Simulation summary

Calculations on a neutral Ga vacancy (next to 2 Fe and 9 Ga) in MnFeGa12 (Amm2) (28-atom cell) with HSE06 yield a density of states N(E) averaged over approximately E_F ± 0.4 eV of 0.239 states/eV per atom.